crystal; space group; case; method; remark; E_f [eV]
Tl2PdBr4; P4/mmm; neutral Tl-on-Pd antisite, 28-atom cell, from the pure elements; DFT-r2SCAN; -; -0.21
AuAg2In; P-3m1; neutral In on the Au site (In_Au), pure-element reservoirs, 36-atom supercell; DFT-r2SCAN; doubtful; -0.14
La3YO6; P-6m2; neutral Y on the La site (Y_La) (site 2 of 3), pure-element reservoirs, 30-atom supercell; optB88-vdW; doubtful: it includes the strain energy of another functional's geometry; -0.32
SrPd4Si2; P4_2/mnm; neutral Pd vacancy (V_Pd), pure-element reservoirs, 28-atom supercell; MACE-MPA-0 (machine-learned potential); -; 1.83
AuGaTe2; P1; neutral Au vacancy (V_Au) (site 1 of 2), pure-element reservoirs, 32-atom supercell; r²SCAN+D3(BJ); -; 0.51
InSb5Te9; P3m1; neutral Te vacancy (V_Te) (site 4 of 9), pure-element reservoirs, 45-atom supercell; rVV10; -; 1.48
In2Ga2AlN5; Cm; neutral interstitial O (O_i), pure-element reservoirs, 30-atom supercell; DFT-HSE06; doubtful: it includes the strain energy of another functional's geometry; 0.71
Mg2CdZn2Se5; I-4m2; neutral Cd on the Zn site (Cd_Zn), pure-element reservoirs, 30-atom supercell; DFT-r2SCAN; -; 0.14